Simulation summary

formula; space group; system; method; result
AlCr2C MAX phase; #194; -; LDA; "inverse absorption coefficient α⁻¹ at 30.4 nm from time-dependent density functional theory 36.7 nm; inverse absorption coefficient α⁻¹ at 58.4 nm from time-dependent density functional theory 10.3 nm; reflectivity at 30.4 nm (TDDFT) 0.34 %; reflectivity at 58.4 nm (TDDFT) 15.0 %"
ZnBa2N2; #139; -; HSE06; "assured p-type complexity factor at the HSE06 level 1.1; assured hole density-of-states effective mass (HSE06) 0.86 m0; minimum direct CB1–CB2 splitting near the CBM (HSE06, up to 5 eV) 1.34 eV; heavier-carrier mean m* from HSE06 0.83 m0; e–h direction contrast at the HSE06 level 11.1"
GaLiCl4; #82; gap: G0W0; the Bethe-Salpeter equation (on r2SCAN's bands); "lowest singlet exciton binding energy from the Bethe–Salpeter equation 1.844 eV; splitting between the lowest singlet and the lowest bright exciton 0.000 meV; energy difference ΔE between the first non-dark singlet state and the lowest singlet state 0.000 meV; total oscillator strength density of the lowest-lying bright exciton 0.22 per nm³; f_osc (first bright exciton, optimal polarization) 0.3 per nm³; singlet–triplet energy gap ΔE_ST 397.9 meV"
HgCl2; #166; -; r2SCAN+rVV10; magnetic moment 0.0 μB per atom
HgRbSeBr; #20; -; r2SCAN+rVV10; heat of formation -1.1 eV atom⁻¹
Sr2Sb; #139; -; rev-vdW-DF2; "volumetric mass density 4.48 g cm⁻³; energy above the convex hull of competing phases 18 meV per atom; DOS at the Fermi level 0.32 per eV per atom"
CdHg3Se; #129; -; r2SCAN+rVV10, for the best-conducting or the mean polarisation; lowest plasmon energy ħω_p (highest-conductivity or averaged polarization) 1.33 eV
CdAgTi6; #200; -; r²SCAN; theoretical band gap 0.0 eV